compound, space group, case, functional, remark, result
cristobalite-type BAsO₄, -, "temperature: 300, grain: 20", DFT (r2SCAN), -, "largest principal value of the r2SCAN BTE lattice thermal conductivity tensor at 300 K 44.63 W/(m·K); r2SCAN-BTE orientationally averaged lattice thermal conductivity at 300 K in the isotopically pure limit 42.35 W/(m·K); four-phonon (4ph) share of scattering among the phonons responsible for heat transport at 300 K from the Peierls–Boltzmann equation in r2SCAN 11.1 %; phonon mean-free-path at a normalised accumulated thermal conductivity of 0.5 at 300 K (Peierls–Boltzmann equation, r²SCAN) 81.2 nm; lattice thermal conductivity κa at 300 K from r2SCAN BTE calculations 44.63 W/(m·K); phonon thermal conductivity along b at 300 K from r²SCAN Boltzmann transport calculations 44.63 W/(m·K)"
potassium barium copper oxide (K₇Ba₅Cu₇O₁₂), P1̄, -, r2SCAN+U, -, incompressibility 49 GPa
cesium vanadium telluride (Cs₃VTe₄), Cmc2₁, -, hybrid DFT (HSE06), -, calculated bandgap energy 1.73 eV
Cs₂BeGeTe₄, Cc, (1 1 2̄)-oriented surface, r2SCAN+rVV10, may be polar, surface energy per unit area 0.32 J m⁻²
niobium telluride (Nb₅Te₄), I4/m, -, DFT (r2SCAN), -, crystal density 8.11 g/cm3; formation energy with respect to competing phases 17 meV/atom; E_coh 5.03 eV per atom; D(EF) 0.57 per eV per atom
iron platinum oxide (Fe₂Pt₂O₇), P1̄, "gap: G0W0, wavelength: 589, thickness: 500", G0W0 from r2SCAN, by VASP, calculated G0W0 band gap to which the spectrum is shifted 2.00 eV
MgGe₂O₅, Pmma, temperature: 300, Boltzmann equation in r2SCAN, -, average lattice thermal conductivity at 300 K from the Boltzmann transport equation with r2SCAN 14.48 W/(m·K); minimum over directions of the r2SCAN lattice thermal conductivity (LTC) at 300 K 7.33 W/(m·K); r2SCAN anisotropy ratio (max/min) of the lattice thermal conductivity κL at 300 K 3.7; mean relative phonon linewidth at 300 K (r2SCAN) 1.6 %; ratio of coherence conductivity κc to total lattice thermal conductivity κL at 300 K (BTE with the r2SCAN functional) 2.20 %
titanium tantalum germanide (Ti₂Ta₃Ge₃), P6₃/mcm, -, "r2SCAN, for the best-conducting or the mean polarisation", above a zero of ε1 at 1.27 eV that is too damped to count, lowest plasmon energy (best-conducting or mean polarization) 20.10 eV
calcium titanium oxide (CaTi₃O₇), C2/c, -, r2SCANh, -, ΔHf -3.39 eV per atom
Hg2TaNbS4, Pm, -, r2SCAN+rVV10, -, ΔHf -0.94 eV per atom
inverse spinel Mg₂SnO₄, Imma, -, DFT (r2SCAN), -, calculated minimum vertical gap between the valence and conduction bands 3.46 eV
sodium thallium selenide (NaTlSe), P3m1, -, r2SCAN+rVV10, -, ΔHf -0.76 eV per atom